compound & system & functional & remark & log10 of the equilibrium fractional coverage of the molecular (non-dissociated) precursor state at 250 °C, ignoring its reactions \\
\hline
bare Mo(110) & HfCl4 adsorbed on a full inhibitor layer of butanethiol (bound by BuSH → C4H9S* + ½ H2; 5.9 per nm²), 1.54 nm² cell, gas at 10 Pa & transition-state theory on rev-vdW-DF2//r2SCAN+rVV10 & not checked against measurements; with estimated vibrations & -10.7 \\
amorphous Al$_2$O$_3$ with 7.2 OH/nm² & dicarbonyl(methylcyclopentadienyl)(nitrosyl)molybdenum adsorbed on a full inhibitor layer of bis(dimethylamino)dimethylsilane (bound by SiMe2(NMe2)2 + H* → SiC4H12N* + C2H7N; 1.8 per nm²), less one molecule per cell,, 1.11 nm² cell, gas at 10 Pa & transition-state theory on optB88-vdW//r2SCAN+rVV10 & not checked against measurements; one patch of a glass that a learned potential made; the slab has a lower form; with estimated vibrations & -3.9 \\
dehydrated surface of amorphous SiO$_2$ bearing strained, exposed Si centers and 1.4 free OH groups per square nanometer & PH3 adsorbed, 1.45 nm² cell, gas at 10 Pa & transition-state theory on HSE06-D3(BJ)//r2SCAN+rVV10 & not checked against measurements; one patch of a glass that a learned potential made; the slab has a lower form & -5.4 \\
Si(100)-(2×1), with one H on each dimer atom, carrying the product of Si-H* + RuCpEt(CO)2 → Si-RuEt(CO)2* + CpH & H2 adsorbed, 1.18 nm² cell, gas at 10 Pa & transition-state theory on r2SCAN+rVV10 & not checked against measurements; includes a rearrangement of the surface & -3.1 \\